Cu2SiS3 (Cmc2_1) by r²SCAN (remark: signs depend on the cell's orientation) -> second-order nonlinear coefficient d33 -0.61 pm/V
Zn3ScAlO6 (R3m) by r²SCAN (remark: signs depend on the cell's orientation) -> second-order nonlinear coefficient d22 0.10 pm/V
La3CuSiS7 (P6_3) by r²SCAN (remark: signs depend on the cell's orientation) -> second-order nonlinear coefficient d33 0.33 pm/V
SiNF (Pmn2_1) by r²SCAN (remark: signs depend on the cell's orientation) -> second-order nonlinear coefficient d31 -0.89 pm/V, second-order nonlinear coefficient d33 0.62 pm/V, second-order nonlinear coefficient d32 0.21 pm/V
Mg2PN3 (Cmc2_1) by r²SCAN (remark: signs depend on the cell's orientation) -> second-order nonlinear coefficient d33 -0.31 pm/V
orthorhombic BeSiN2 (Pna21) by r²SCAN (remark: signs depend on the cell's orientation) -> second-order nonlinear coefficient d33 -0.30 pm/V
Mg2SnSiN4 (I-42m) by r²SCAN (remark: signs depend on the cell's orientation) -> second-order nonlinear coefficient d14 0.46 pm/V
GaAl3N4 (Pm) by r²SCAN (remark: signs depend on the cell's orientation) -> second-order nonlinear coefficient d11 -1.63 pm/V, second-order nonlinear coefficient d32 -0.68 pm/V, second-order nonlinear coefficient d33 0.64 pm/V, second-order nonlinear coefficient d13 -0.48 pm/V, second-order nonlinear coefficient d12 -0.41 pm/V, second-order nonlinear coefficient d31 -0.07 pm/V
CuAlTeS (Cc) by r²SCAN (remark: signs depend on the cell's orientation) -> second-order nonlinear coefficient d13 -14.6 pm/V, second-order nonlinear coefficient d32 8.50 pm/V, second-order nonlinear coefficient d12 -8.44 pm/V, second-order nonlinear coefficient d31 -6.24 pm/V, second-order nonlinear coefficient d11 -4.05 pm/V, second-order nonlinear coefficient d33 2.56 pm/V
K2ZnSi2O6 (C222_1) by r²SCAN (remark: signs depend on the cell's orientation) -> second-order nonlinear coefficient d14 -0.06 pm/V
Cd4OS3 (Pmn2_1) by r²SCAN (remark: signs depend on the cell's orientation) -> second-order nonlinear coefficient d32 0.13 pm/V, second-order nonlinear coefficient d31 -0.01 pm/V